DFT results

* lanthanum nickel germanide La<sub>2</sub>NiGe<sub>3</sub> in Pmm2, No. 25: hybrid DFT (HSE06) (remark: without LO-TO splitting) highest-frequency Γ mode without LO–TO splitting 278 cm^-1